hydroxylated monoclinic ZrO2(-111), with 4.5 bridging OH per nm², surface Zr atom (bonded to 6 O, and to N of the adsorbate; 1.5 Å below the adsorbate-free surface's top heavy atom) beside intact adsorbed trisilylamine, coverage 0.75 per nm² by r2SCAN ΔSCF on r2SCAN+rVV10 geometries (remark: its lab check passed, but had no case like this; its calibration, in a metal, may not carry over; less sure for a transition metal in a compound) => binding energy E$_b$ of the zirconium 3d5/2 level with respect to the vacuum level of the surface without adsorbates (calibrated to one measured line) 186.09 eV
AlN(10$\bar{1}$0) with coadsorbed OH and H, one on each first-layer Al and N atom, respectively, Zr atom (bonded to 4 Cl, and to 2 O of the surface) of intact adsorbed ZrCl4, adsorption density 1.08 nm⁻² by PBEsol ΔSCF on r2SCAN+rVV10 geometries (remark: its lab check passed, but had no case like this; the surface is metastable, as it has a lower form; its calibration, in a metal, may not carry over; less sure for a transition metal in a compound) => binding energy E$_b$ of the zirconium 3d5/2 level with respect to the vacuum level of the surface without adsorbates (calibrated to one measured line) 186.70 eV
fluorinated monoclinic HfO2(-111), with 18.3 F per nm², Zr atom (bonded to 4 N, and to 2 F of the surface) of intact adsorbed Zr(NMe2)4, coverage 0.76 per nm² by PBEsol ΔSCF on r2SCAN+rVV10 geometries (remark: its lab check passed, but had no case like this; the surface is metastable, as it has a lower form; its calibration, in a metal, may not carry over; a bond of the surface opens; less sure for a transition metal in a compound) => binding energy E$_b$ of the zirconium 3d5/2 level with respect to the vacuum level of the surface without adsorbates (calibrated to one measured line) 187.40 eV
clean (111) surface of copper, Zr atom (bonded to 4 N, and to Cu of the surface) of intact adsorbed Zr(NMe2)4, adsorption density 0.67 nm⁻² by RPBE ΔSCF on r2SCAN+rVV10 geometries (remark: its lab check passed, but had no case like this; its calibration, in a metal, may not carry over; less sure for a transition metal in a compound) => Zr 3d5/2 core-level binding energy relative to E$_F$ (calibrated against one experimental peak) 180.27 eV